Calculated properties

IrRh2S4 (100) surface (C2/m, No. 12)
functional: PET-MAD, on structures that it relaxed and DFT didn't
remark: on (100), next to Rh
MLIP activation barrier Ea for H2 dissociation from the gas phase at MLIP-optimized geometries: 0.28 eV
ΔE‡(H2* dissociation, MLIP//MLIP): 0.38 eV
transition-state energy for H2 dissociation (MLIP energies and geometries): 0.28 eV
MLIP energy of adjacent coadsorbed H2 fragments (MLIP-relaxed structures): -0.04 eV

Bi3AuPd (001) surface (P2_1/m, No. 11)
functional: PET-MAD, on structures that it relaxed and DFT didn't
remark: on (001), next to Pd
MLIP activation barrier Ea for H2 dissociation from the gas phase at MLIP-optimized geometries: 0.82 eV
transition-state energy for H2 dissociation (MLIP energies and geometries): 0.82 eV

Co3Al4 (R-3m), (0001) surface
functional: PET-MAD, on structures that it relaxed and DFT didn't
remark: on (0001), next to Al and Co
MLIP activation barrier Ea for H2 dissociation from the gas phase at MLIP-optimized geometries: 0.41 eV
transition-state energy for H2 dissociation (MLIP energies and geometries): 0.41 eV
MLIP energy of adjacent coadsorbed H2 fragments (MLIP-relaxed structures): -0.53 eV